HSE12s run on Ta-Co compound Ta5Co in C2/m, (100) facet, t_film = 14.4 Å finished: work function Φ = 4.04 eV
vdW-DF2 run on L12 Pd3Sn in Pm-3m, Fe substituting for Pd, 1 in 24 (remark: doubtful: the moment doesn't fit the electron count, so bands are partly filled on this k-mesh) finished: net μ_spin per cell = 2.666 μ_B, largest single-site spin moment (m_max) = 2.839 μ_B
PET-MAD-S 1.6+D3(BJ) (machine-learned potential) run on K3InF4 (potassium indium fluoride) in R3m finished: mean atomic volume = 19.3 Å3/atom
DFT-LDA run on Mg-Ti-Zn compound MgTiZn2 in Fm-3m, (110) facet, t_film = 8.9 Å finished: calculated band gap E_g = 0.00 eV
DFT (PBEsol) run on Ca-Y-Ru compound CaY5Ru4 in P4/mmm finished: C33 = 98.28 GPa, C44 = 25.62 GPa, Poisson's ratio (Voigt–Reuss–Hill average) = 0.298, polycrystalline longitudinal elastic wave velocity v_l = 4.203 km s⁻¹, polycrystalline transverse sound velocity = 2.256 km s⁻¹, Debye temperature derived from elastic moduli = 267.2 K
hybrid DFT (HSE06) run on In2Ga4PAs5 in Cm, Pb substituting for In (next to 2 As and 2 P), 1 in 6 finished: calculated largest eigenvalue gap in the neighborhood of the Fermi level = 0.449 eV, calculated occupied-unoccupied gap = 0.000 eV
DFT (PBEsol) run on Ba2TbNbO6 (barium terbium niobium oxide) in I4/m, (100) facet, t_film = 5.9 Å finished: E_vac − E_VBM = 2.31 eV
hybrid DFT (HSE06) run on pyrochlore Y2V2O7, Sc replacing vanadium, 1 out of 8 (remark: doubtful: it includes the strain energy of another functional's geometry) finished: substitution energy = -0.98 eV
DFT (r2SCAN) run on Co3NiGe8 (cobalt nickel germanide) in C2, neutral vacancy on the Ge sublattice (site 2 of 4), 36-atom cell, μ_i = μ_i(pure element) finished: energy of formation = 1.42 eV
DFT (r2SCAN) run on FePt9Ga2 in P4/mmm, Zn substituting for Ga, 1 in 8 (remark: not the ground state) finished: a = 3.901 Å, unit cell dimension c = 11.70 Å, average nearest-neighbor distance at the 12-coordinate dopant site = 2.767 Å, atomic volume change ΔΩ/Ω_0 = -0.122 %
DFT-LDA run on K2NaScF6 (potassium sodium scandium fluoride), thin (100)-oriented layer, thickness of about 12 Å, with substitution of the outermost F by H finished: E_vac − E_CBM = 2.21 eV
r²SCAN+SOC run on Ta2GaC MAX phase, In replacing Ga, 1 out of 8 finished: mean density of states in a window of roughly ±0.4 eV centred on E_F = 0.346 states/eV per atom
DFT (r2SCAN) run on Mg8Pd19AuP8 (magnesium palladium gold phosphide) in I4/mmm finished: a = 8.095 Å, unit cell dimension c = 16.90 Å
hybrid DFT (HSE06) run on Ba2Pd6BAs in R-3m, F replacing B, 1 out of 4 finished: substitution energy = -1.74 eV
vdW-DF run on BaSr3V2O8 in Amm2 finished: net magnetization = 0.13 μ_B/atom
DFT (PBEsol) run on MnHgSe2 (manganese mercury selenide) in P63/mmc finished: mean density of states in a window of roughly ±0.4 eV centred on E_F = 0.436 states/eV per atom, degree of spin polarisation around E_F = -27.64 %, largest single-site spin moment (m_max) = 2.652 μ_B
PBEsol+DMFT run on CaRhAsF in P4/nmm, (100) facet, t_film = 10.0 Å finished: maximum dynamically screened moment of a d shell in the paramagnetic state = 0.038 μ_B, instantaneous d-shell moment (maximum over sites) = 1.172 μ_B, quasiparticle mass renormalisation = 1.058
BEEF-vdW run on Fe-Co compound Fe4Co3 in R-3m finished: net magnetization = 2.27 μ_B/atom
DFT (r2SCAN) run on Ca-Pt-In-Al compound Ca2Pt3InAl4 in P-4m2, Y replacing Ca, Y doping level: 25% finished: a = 4.249 Å, unit cell dimension c = 10.78 Å, average nearest-neighbor distance at the 16-coordinate dopant site = 3.325 Å, atomic volume change ΔΩ/Ω_0 = -0.460 %
DFT (PBEsol) run on AcFePb2O6 (actinium iron lead oxide) in R3, Bi replacing Pb (site 2 of 2), 1 out of 6 finished: net μ_spin per cell = 14 μ_B, largest single-site spin moment (m_max) = 3.797 μ_B
optB88-vdW+U run on CuMoO4-III (remark: not the ground state) finished: largest single-site spin moment (m_max) = 0.762 μ_B
PET-OMAD-S (machine-learned potential) run on V-Mn-Al compound V4MnAl in P4/mmm, Nb replacing vanadium (next to 4 Al, 1 Mn and 9 V), 1 out of 16 (remark: doubtful: it relaxed to a cell whose proportions differ from the given one's by over 8%) finished: substitution energy = 0.19 eV
DFT (r2SCAN) run on CaCr2HfO6 (calcium chromium hafnium oxide) in R3, neutral vacancy on the O sublattice (4-fold site), 40-atom supercell finished: net μ_spin per cell = 0.000 μ_B, largest single-site spin moment (m_max) = 2.823 μ_B
vdW-DF-cx run on Mo2RhNi in Pmmm, (110) surface, 11.0 Å film (remark: doubtful: it includes the strain energy of another functional's geometry) finished: surface energy σ = 2.99 J m-2
PET-OMat-S (machine-learned potential) run on Fe-Pd-Ni compound FePd8Ni2 in C2/m finished: Debye temperature derived from elastic moduli = 313.7 K
DFT (r2SCAN) run on Ti3CuZn2 in P4/mmm, (110) surface, 5.9 Å film finished: work function Φ = 3.88 eV
TM run on Ti2InS (titanium indium sulfide) in R3m finished: mean density of states in a window of roughly ±0.4 eV centred on E_F = 0.721 states/eV per atom
r²SCAN+D3(BJ) run on K2TlSbCl6 in R3, neutral vacancy on the K sublattice (site 1 of 2), 30-atom cell, μ_i = μ_i(pure element) finished: energy of formation = 4.33 eV
SOGGA run on Pd5Pt3Si in Imm2 (remark: doubtful: the cell and its end members may not have kept one structure) finished: E_mix (ref. Pd8Si and Pt8Si, both I4/mmm) = -10.33 meV/atom
DFT (r2SCAN) run on KNaZnSe2, (001) film, about 8 Å thick (on the ordered crystal's own axes), with O for the outermost Se finished: E_vac − E_VBM = 4.09 eV
SevenNet-0 (machine-learned potential) run on Cs2BrClF2 in I4mm, neutral vacancy on the Br sublattice, 30-atom cell, μ_i = μ_i(pure element) finished: energy of formation = 0.80 eV
hybrid DFT (HSE06) run on CaH2PbO2Br2 in Cm, (010) surface, 7.8 Å film finished: E_vac − E_CBM = 2.15 eV